DFT results

crystal, system, theory, H→D isotope shift of the defect's harmonic vibrational frequency [cm⁻¹], harmonic H/D frequency ratio with the defect's H replaced by D, isotopic shift Δν in the harmonic approximation (³⁰Si relative to ²⁸Si at a site 1.49 Å from the H of the defect) [cm⁻¹]
c-Si, "H_{i}–V_{Si} complex, charge 0, Cs symmetry, local vibrational mode: the highest of 3, mainly a stretch of Si-H", r2SCAN, -607.7, 1.391, -2.3